Simulation summary

Formula & Symmetry & System & Theory & Remark & Result \\
\hline
titanium monoarsenide & P6₃/mmc, No. 194 & - & DFT-HSE06 & - & N(E) within ~0.2 eV of E_F 0.317 states/eV per atom \\
Ga₄TeSeS₂ & R3m, No. 160 & - & PET-MAD-S 1.6+D3(BJ) (machine-learned potential) & - & Voigt–Reuss–Hill shear modulus 20.54 GPa; VRH Young's modulus 51.15 GPa; C11 97.94 GPa; C12 25.23 GPa; C13 11.82 GPa; C33 40.18 GPa \\
TiTa₃C₂ & P-3m1, No. 164 & - & optB88-vdW & doubtful: it includes the strain energy of another functional's geometry & energy of mixing ΔE_mix (reference states: Ti₂C and Ta₂C, both in space group P-3m1) -4.377 meV/atom \\
Heusler HfPd2Sn & Fm-3m & - & DFT-PBEsol & - & volume 17.3 Å^3/atom \\
TiZrN₂ & Pmmn, No. 59 & - & DFT-HSE06 & doubtful: it includes the strain energy of another functional's geometry & ΔE_f -1.78 eV atom⁻¹ \\
SnNiSeS₂ & C2/m, No. 12 & - & DFT (LDA) & - & electron effective mass 0.35 m0 \\
LiCaP & P6₃/mmc, No. 194 & - & rMS-RPBEl & - & volume 20.0 Å^3/atom \\
MoRe₂TaP₄ & P3m1, No. 156 & - & DFT-HSE06 & - & computed E_g 0.00 eV \\
IrTlTe₂ & P-3m1, No. 164 & - & SG4 & - & K_0 57 GPa \\
NbTaBaF₆ & P312, No. 149 & - & PET-MAD-S 1.6 (machine-learned potential) & - & K_0 72 GPa \\
CoTa₂ & I4/mcm, No. 140 & -2% biaxial strain in the (110) plane & DFT-PBEsol & without LO-TO splitting & highest phonon wavenumber at q = 0 (without LO–TO splitting) 355 cm-1 \\
PdPt2Al3 & P4/mmm & - & DFT-PBEsol & - & lowest zone-center optical phonon frequency (negative if imaginary) 60.33 cm-1 \\
AgMn2GaSe4 & I-42m & - & PBEsol+DMFT & not the ground state & largest long-lived d-shell local moment in the paramagnetic state 4.805 μ_B; max. d-shell μ_inst 4.825 μ_B \\
Li₂RbCsS₂ & P4mm, No. 99 & - & PBEsol+D4 & - & ΔE_f -1.28 eV atom⁻¹ \\
HfYGe & P4/nmm, No. 129 & - & PET-OMAD-S (machine-learned potential) & - & volume 22.1 Å^3/atom \\
SnIrTa & F-43m, No. 216 & - & DFT-r2SCAN & - & volume 19.8 Å^3/atom \\
SrCa5O6 & C2/m & - & DFT-PBEsol & without LO-TO splitting & highest phonon wavenumber at q = 0 (without LO–TO splitting) 468 cm-1 \\
Lu₄C₃ & I-43d, No. 220 & - & DFT-PBEsol & - & electron effective mass 0.10 m0 \\
TaLi₂NaO₄ & C2/m, No. 12 & - & DFT-PBEsol & - & ⟨ε_∞⟩ 3.661; polarization-averaged long-wavelength refractive index 1.913 \\
PdNb₂ & Fmmm, No. 69 & +1% biaxial strain in the (100) plane & rev-vdW-DF2 & - & computed E_g 0.00 eV \\
Sn₂Cd₂HgTe₅ & Imm2, No. 44 & on the lattice of HgPb2Sn2Te5 & DFT-r2SCAN & without LO-TO splitting & highest phonon wavenumber at q = 0 (without LO–TO splitting) 112 cm-1 \\
pyrochlore lutetium dititanate & - & +1% uniaxial strain along [001], other dimensions held & DFT-r2SCAN & - & computed E_g 3.06 eV \\
BiOI & C2/m & - & MS-PBEl & doubtful: it includes the strain energy of another functional's geometry & ΔE_f -0.76 eV atom⁻¹ \\
SnTiO₄ & I-4m2, No. 119 & +4.5% biaxial strain in the (001) plane, other dimensions held & DFT-HSE06 & - & computed direct gap E_g,dir 3.943 eV \\